Calculated properties

Formula	Symmetry	Method	Result
KNa2SbF6	R3, no. 146	DFT (r2SCAN)	electron density of states mass 1.1 m_e; effective density of conduction states at 300 K 3e+19 per cm³; distance to the next conduction band 1.04 eV; hole mass 7.9 m_e; hole density of states mass 20 m_e; effective density of valence states at 300 K 2.2e+21 per cm³
ScFePd6	P4/mmm, no. 123	DFT (r2SCAN)	unscreened plasma energy of free electrons 4.18 eV; least unscreened plasma energy over polarisations 3.85 eV; lowest plasmon 8.79 eV; sunlight absorbed by an opaque piece 39 %; daylight through a 10 nm film 16 %; width of hyperbolic range 0.00 eV
Ti2Pt2InSb	I-42d, no. 122	DFT (r2SCAN)	distance to the next valence band 0.00 eV
Li6PoO6	R-3m, no. 166	hybrid DFT (HSE06)	calculated band gap 3.15 eV
AuP2	C2/c, no. 15	DFT (r2SCAN)	resistivity times mean free path along worst axis 26.4 ×10⁻¹⁶ Ω m²
Mg2Au4ZnIn	R-3m	DFT (r2SCAN)	states at Fermi level with spin-orbit coupling 0.27 per eV per atom
VPd15Sn4	P4/mmm, no. 123	DFT (r2SCAN)	magnetic moment 0.00 μB/atom
ordered Ba0.5Sr0.5Sb	P-62m, no. 189	r²SCAN+rVV10	quadrupole coupling size (Sr) 11.7 MHz; highest NQR line (Sr) 1.95 MHz
Ti3CrMn4	P4/mmm, no. 123	DFT (r2SCAN)	absorption of a small sphere in water (400 to 700 nm) 13 μm²/μm³; absorption of a small sphere in water (700 to 1350 nm) 5.7 μm²/μm³
WMn2P12	C2/c, no. 15	DFT (r2SCAN)	elastic constant (C11) 299 GPa; elastic constant (C12) 71.0 GPa; elastic constant (C13) 82.6 GPa; elastic constant (C22) 367 GPa; elastic constant (C23) 47.8 GPa; elastic constant (C33) 326 GPa
Zr2SbSe2	R-3m, no. 166	r²SCAN+rVV10	formation energy -1.18 eV/atom
LaScPt2Cu	I-4m2, no. 119	DFT (r2SCAN)	calculated band gap 0.00 eV
Sc8Ru2Al	Imm2, no. 44	DFT (r2SCAN)	bulk modulus 83 GPa
Mg5In2	Ibam, no. 72	DFT (r2SCAN)	electrons per atom (filled shells, In 5s) 1.6; band centre from the Fermi level (filled shells, In 5s) -5.91 eV; electrons per atom (filled shells, In 5p) 3.9; band centre from the Fermi level (filled shells, In 5p) -2.37 eV
MgNiRuSi	F-43m, no. 216	DFT (r2SCAN)	reflectance (450 nm) 41 %; reflectance (550 nm) 51 %; reflectance (633 nm) 48 %; reflectance (650 nm) 49 %
ScIr4Al3	P4/mmm	DFT (r2SCAN)	bulk modulus 229 GPa
Ca2Pd4GaSb3	P-4m2, no. 115	DFT (r2SCAN)	mean Bader charge (Ca) 1.45 e; mean Bader charge (Pd) -0.74 e; mean Bader charge (Ga) 0.28 e; mean Bader charge (Sb) -0.08 e
MnCuZnGa	F-43m	DFT (r2SCAN)	magnetisation 0.79 T; spin polarisation at Fermi level -43 %
YInGe	Cmcm, no. 63	DFT (r2SCAN)	permittivity at 633 nm (ε1) -0.72; permittivity at 633 nm (ε2) 29
LaAmI4	C2/c	r²SCAN+rVV10	field gradient Vzz (La) -9.60 ×10²¹ V/m²; field gradient's asymmetry (La) 0.50; quadrupole coupling size (La) 47.8 MHz; highest NQR line (La) 9.98 MHz
SrMg3Al2	C2/m, no. 12	DFT (r2SCAN)	mean Bader basin volume (Sr) 22.5 Å³; mean Bader basin volume (Mg) 10.2 Å³; mean Bader basin volume (Al) 50.2 Å³
TiNiPtGa	I-4m2, no. 119	DFT (r2SCAN)	formation energy -0.73 eV/atom
scheelite-type ScVO4	-	DFT (r2SCAN)	mean Bader charge (Sc) 2.18 e; mean Bader charge (V) 2.32 e; mean Bader charge (O) -1.12 e
Ca3Rh3Zn	Cmcm, no. 63	DFT (r2SCAN)	shear modulus 31.3 GPa; Young's modulus 81.8 GPa; Poisson ratio 0.31; density 5.61 g/cm³; hydrostatic bulk modulus 70.0 GPa; universal anisotropy index 0.15